{"formula": "diffusion of In along the Cu(111)–TaN(0001) coincidence boundary, with N-terminated WC-type TaN", "case": "4:3 coincidence cell, rotation angle 30°, TaN strained by -0.6% and -0.6%", "xc": "GGA-PBEsol", "remark": "the same calculation in r2SCAN missed its lab check; an idealized interface", "energy of the substitutional In above the most stable state of In there [eV]": 0.00, "energy of the pair of substitutional In and a vacancy on Cu sites above the most stable state of In there [eV]": 0.17}